First-principles data

•N≡Si2Ga center near the Si3N4 interface with polar GaN surfaces, 1.3 Å deep in a-Si3N4 on Ga-face GaN (0001), interface 1 | r2SCAN (remark: one site in one model; the glass itself may hold the carrier; the carrier is trapped on other atoms nearby; the same calculation in HSE06 missed its lab check) | defect transition level (0/-1) above E_V of GaN 0.62 eV
an O vacancy with added Cl near the interface of SiO2 on the polar faces of GaN, 0.7 Å into the amorphous SiO2 from interface 1, the Ga face, (0001), of GaN against SiO2 | HSE06 (remark: one site in one model; a metastable level; includes a wider rearrangement of the stack; this method missed its lab check) | defect transition level (0/-1) above E_V of GaN 2.52 eV
N vacancy decorated with 2 H atoms in the interfacial region of Al2O3 on GaN(0001), in the GaN, 4.1 Å away from interface 1 with Al2O3, gallium face (0001) | TASK (remark: one site in one model; a metastable level in HSE06; the same calculation in HSE06 missed its lab check) | defect transition level (+3/+2) above E_V of GaN 1.40 eV | defect transition level (+1/0) above E_V of GaN 3.00 eV | defect transition level (0/-1) above E_V of GaN 2.55 eV